Computed values

Formula & Symmetry & Theory & Elastic modulus C$_{33}$ [GPa] & Elastic modulus C$_{44}$ [GPa] & Poisson's ratio (Voigt–Reuss–Hill average) & v$_{L}$ (polycrystal) [km s⁻¹] & Polycrystalline shear wave velocity [km s⁻¹] & Debye temperature from elastic constants [K] \\
\hline
scheelite-type VScO$_{4}$ & #88 & r²SCAN & 238.5 & 50.04 & 0.364 & 7.606 & 3.516 & 538.8 \\
magnesium palladium arsenide (MgPd$_{5}$As) & #123 & GGA-PBEsol & 220.1 & 72.37 & 0.327 & 4.984 & 2.529 & 338.9 \\